Calculated properties

formula & system & theory & remark & result \\
\hline
the aqueous cleavage of the Si-N bond of Si(NH2)3-N(SiH3)2 (a cluster model of silicon nitride) by H2O2 (keeping its O-O bond) & 3 further explicit waters, etchant at 1 mol/L, associative path & ωB97M-V/SMD//B3LYP-D4 & this method missed its lab check & Gibbs energy ΔG at 25 °C of the third intermediate (an adduct) referenced to infinitely separated reactants -14.5 kJ mol⁻¹; Gibbs free energy of the product complex relative to the separated reactants at 25 °C -19.4 kJ mol⁻¹ \\
Si-O bond breaking by H2O2(aq), without O-O scission, in SiO2 modeled as a SiF3-OSiH3 cluster & 3 additional explicit water molecules, 1 M etchant, associative mechanism & LC-ωPBE-D3(BJ)/SMD//B3LYP-D4 & this method missed its lab check & Gibbs energy ΔG at 25 °C of the third intermediate (an adduct) referenced to infinitely separated reactants 45.6 kJ mol⁻¹; relative Gibbs energy of TS4 (Si-O bond breaking, 25 °C, separated reactants set to zero) 60.9 kJ mol⁻¹; Gibbs free energy of the product complex relative to the separated reactants at 25 °C 42.4 kJ mol⁻¹ \\
Ge–O bond breaking by HCl(aq) in the oxide of SiGe modeled as a Ge(OH)F2-OSiH3 cluster & extra explicit H2O: 3, etchant: 1 mol/L, preassociated, mechanism: associative & ωB97M-V/SMD//B3LYP-D4 & this method missed its lab check & Gibbs energy ΔG at 25 °C of the third intermediate (an adduct) referenced to infinitely separated reactants -7.1 kJ mol⁻¹; relative Gibbs energy of TS4 (Ge-O bond breaking, 25 °C, separated reactants set to zero) 10.8 kJ mol⁻¹; Gibbs free energy of the product complex relative to the separated reactants at 25 °C -1.7 kJ mol⁻¹ \\
Si–N bond cleavage in Si(OH)3-N(CH3)SiH3 (a cluster model of SiCN) by F⁻ in aqueous solution & 3 additional explicit water molecules, 1 M etchant, associative mechanism & ωB97M-V/C-PCM//B3LYP-D4 & this method missed its lab check & Gibbs energy ΔG at 25 °C of the third intermediate (an adduct) referenced to infinitely separated reactants 34.8 kJ mol⁻¹; relative Gibbs energy of TS4 (Si-N bond breaking, 25 °C, separated reactants set to zero) 37.0 kJ mol⁻¹; Gibbs free energy of the product complex relative to the separated reactants at 25 °C -11.4 kJ mol⁻¹ \\